DFT results

| Compound | Space group | System | Theory | Result |
|---|---|---|---|---|
| monoclinic CaGaF5 | C2/c | without spin polarization | r²SCAN+U | formation enthalpy -3.50 eV/atom |
| Bi2W2O9 | Pbcn | (310) surface | DFT (r2SCAN) | surface energy γ 0.62 J/m² |
| monoclinic CsK2Fe8Te8 | Cm | - | DFT (r2SCAN) | magnetic moment per atom 0.00 μB per atom |
| cubic Cs2Ni2W3O12 | P2_13 | - | r²SCAN+U | computed Eg^dir 4.47 eV |
| wurtzite CdTe | P63mc | (10-10) surface | DFT (r2SCAN) | surface energy γ 0.23 J/m² |
| tetragonal Ir2Be3 | I4/mmm | - | DFT (PBEsol) | formation enthalpy -0.55 eV/atom |
| orthorhombic CSe2 | Cmce | (112) slab | r²SCAN+rVV10 | surface energy γ 0.13 J/m² |
| hexagonal InGa3Se4 | P6_3mc | - | r²SCAN+rVV10 | volume 25.7 Å³ per atom |
| trigonal BiMgZnAlTe2 | P3m1 | - | r²SCAN+rVV10 | bulk modulus B 45 GPa |
| tetragonal PtS | P4_2/mmc | temperature: 300 | Boltzmann equation in r²SCAN | isotropic average of the lattice thermal conductivity tensor at room temperature (Boltzmann transport, r2SCAN meta-GGA) 75.14 W/(m·K); lattice thermal conductivity along the least conductive direction at room temperature (BTE, r2SCAN) 73.67 W/(m·K); κL,max/κL,min at room temperature (r2SCAN, BTE) 1.03; r2SCAN average phonon linewidth-to-frequency ratio at room temperature 0.2 %; fractional contribution of intermode tunnelling to κph at room temperature from the phonon Boltzmann equation in r2SCAN 0.09 % |
| Pt2Au4Ga | I4/mmm | - | DFT (r2SCAN) | electrical resistivity due to phonon scattering at room temperature in the direction of highest conductivity, calculated with r²SCAN 4.32 μΩ·cm; resistivity ratio of the least conductive to the most conductive direction at the r2SCAN level 1.07; Ziman resistivity ρe-ph at T = 77 K (r²SCAN) 0.95 μΩ·cm; temperature coefficient of resistivity (TCR) due to electron-phonon scattering at room temperature, calculated with r2SCAN 0.344 % per K; Drude relaxation time at room temperature (r2SCAN) 19.3 fs; plasma energy ħω_p (r2SCAN) 7.49 eV |
| Y2Co3Al9 | Cmcm | - | DFT (r2SCAN) | crystal density 4.57 g/cm3; signed distance to the hull of all other phases (positive above) -5 meV/atom; E_coh per atom 4.44 eV/atom; N(EF) 0.41 per eV per atom |
| Ti3SnO8 | P2/m | - | B3LYP | formation enthalpy -2.85 eV/atom |
| orthorhombic NaMgPdAgSb2 | Pmm2 | - | r²SCAN+rVV10 | shear elastic modulus 26 GPa; Young's modulus E 68 GPa |
| rhombohedral Ge4Se3S | R3m | - | r²SCAN+rVV10 | bulk modulus B 33 GPa |
| orthorhombic Na5AgP2 | Pmn2_1 | - | DFT (r2SCAN) | bulk modulus B 29 GPa |